Computed values

Within PBEsol, the (110) surface plane of tetragonal Au2RuY3 (space group P4/mmm) (d_slab = 9.8 Å) is found to have a surface energy of 1.24 J m⁻².
Within r2SCAN+SOC, the (010) surface plane of orthorhombic Cu5PtSc6 (space group Cmmm) (d_slab = 13.6 Å) (remark: doubtful: it includes the strain energy of another functional's geometry) is found to have a surface energy of 1.43 J m⁻².
The (100) surface plane of tetragonal iridium monoboride (space group P4/nmm) (d_slab = 8.5 Å) was studied in HSE06 (remark: doubtful: it includes the strain energy of another functional's geometry), where its surface energy equals 2.62 J m⁻².
Within PBEsol, the (10-11) surface plane of trigonal CoAs2O6 (space group P-31m) (d_slab = 6.1 Å) (remark: not the ground state) is found to have a surface energy of 0.92 J m⁻².
Within SevenNet-l3i5 (machine-learned potential), the (100) surface plane of monoclinic CuBaBSe3 (space group C2/m) (d_slab = 5.1 Å) is found to have a surface energy of 0.25 J m⁻².
The (110) surface plane of tetragonal La2AsSe (space group P4/mmm) (d_slab = 9.1 Å) was studied in PET-MAD-S 1.6 (machine-learned potential), where its surface energy equals 0.62 J m⁻².
Within HSE06, the (100) surface plane of orthorhombic Cu2GeSSe2 (space group Cmc21) (d_slab = 11.5 Å) is found to have a surface energy of 0.13 J m⁻².
The (11-20) surface plane of trigonal Al3BN2P2 (space group P3m1) (d_slab = 8.2 Å) was studied in HSE06 (remark: doubtful: it includes the strain energy of another functional's geometry), where its surface energy equals 0.56 J m⁻².
Within PBEsol, the (110) surface plane of orthorhombic Hg2CdSe2Te (space group Cmc21) (d_slab = 13.2 Å) is found to have a surface energy of 0.20 J m⁻².
The (100) surface plane of orthorhombic Sn2PbTe3 (space group Immm) (d_slab = 11.2 Å) was studied in WC (remark: doubtful: it includes the strain energy of another functional's geometry), where its surface energy equals 0.44 J m⁻².
The (100) surface plane of tetragonal Al2CuAu7 (space group I4/mmm) (d_slab = 8.3 Å) was studied in PBEsol, where its surface energy equals 1.05 J m⁻².
Within PBEsol, the (010) surface of Y4Co4Ga (space group C2/m) (6.0 Å film) is found to have a surface energy of 1.62 J m⁻².
Within HSE03, the (110) surface plane of cubic FeRuZrSc (space group F-43m) (d_slab = 11.1 Å) (remark: doubtful: it includes the strain energy of another functional's geometry) is found to have a surface energy of 1.40 J m⁻².
Within r²SCAN, the (010) surface of CdZn2Se3 (space group Cc) (18.4 Å film) is found to have a surface energy of 0.40 J m⁻².
The (11-20) surface plane of rhombohedral Hg2CdMgTe4 (space group R3m) (d_slab = 11.5 Å) was studied in HSE06, where its surface energy equals 0.21 J m⁻².
Within MACE-MPA-0 (machine-learned potential), the (100) surface plane of orthorhombic zinc tantalate (space group Imm2) (d_slab = 5.6 Å) is found to have a surface energy of 0.64 J m⁻².
The (001) surface plane of monoclinic Bi2Ir (space group C2/m) (d_slab = 11.7 Å) was studied in HSE06 (remark: doubtful: it includes the strain energy of another functional's geometry), where its surface energy equals 0.51 J m⁻².
Within r²SCAN, the (101) surface of Cs2SnBr4I2 (space group I4/mmm) (12.8 Å film) is found to have a surface energy of 0.07 J m⁻².
Within PBEsol, the (010) surface plane of orthorhombic Rh5VTi6 (space group Cmmm) (d_slab = 12.9 Å) is found to have a surface energy of 2.08 J m⁻².
The (100) surface of Ag3AsS4 (space group Pmn21) (15.5 Å film) was studied in PBEsol, where its surface energy equals 0.32 J m⁻².
Within r²SCAN, the (100) surface plane of tetragonal ZnCoFe (space group I4mm) (d_slab = 11.4 Å) is found to have a surface energy of 2.11 J m⁻².
Within HSE06, the (010) surface plane of monoclinic Ga2Sr2Ge (space group C2/m) (d_slab = 8.4 Å) (remark: doubtful: it includes the strain energy of another functional's geometry) is found to have a surface energy of 0.74 J m⁻².
Within WC, the (110) surface plane of cubic InCuAgY (space group F-43m) (d_slab = 7.1 Å) (remark: doubtful: it includes the strain energy of another functional's geometry) is found to have a surface energy of 1.41 J m⁻².
The (100) surface of Mg4LaIr2 (space group P42/mnm) (8.4 Å film) was studied in PET-MAD-S 1.6 (machine-learned potential), where its surface energy equals 1.40 J m⁻².
The (001) surface plane of orthorhombic Cu3Ag (space group Imma) (d_slab = 14.8 Å) was studied in PBEsol, where its surface energy equals 1.24 J m⁻².
Within HSE06, the (100) surface of Ta5Mo (space group C2/m) (4.9 Å film) (remark: doubtful: it includes the strain energy of another functional's geometry) is found to have a surface energy of 2.75 J m⁻².
The (001) surface plane of orthorhombic Cr3V (space group Cmcm) (d_slab = 8.1 Å) was studied in LDA (remark: doubtful: it includes the strain energy of another functional's geometry), where its surface energy equals 3.56 J m⁻².
The (101) surface plane of tetragonal In4AuRh (space group P4/mmm) (d_slab = 11.1 Å) was studied in r2SCAN+SOC (remark: doubtful: it includes the strain energy of another functional's geometry), where its surface energy equals 0.83 J m⁻².
The (100) surface of RbAgI2 (space group I-4m2) (4.5 Å film) was studied in SevenNet-0 (machine-learned potential), where its surface energy equals 0.09 J m⁻².
The (001) surface plane of pyrite palladium dinitride (d_slab = 7.3 Å) was studied in HSE06 (remark: doubtful: it includes the strain energy of another functional's geometry), where its surface energy equals -1.61 J m⁻².
Within PBEsol, the (100) surface plane of tetragonal Y4MgTe5 (space group I4/m) (d_slab = 9.6 Å) is found to have a surface energy of 0.55 J m⁻².
Within PBEsol, the (101) surface plane of tetragonal Ga3Zr5 (space group I4/mcm) (d_slab = 11.9 Å) is found to have a surface energy of 1.83 J m⁻².